Calculated properties

crystal  space group  functional  largest atomic magnetic moment [μB]  spontaneous magnetization [T]  FM stabilisation energy against the most favourable competing order [meV per magnetic atom]
Mn₂NaAsTe  No. 109  r2SCAN+rVV10  3.99  0.00  -430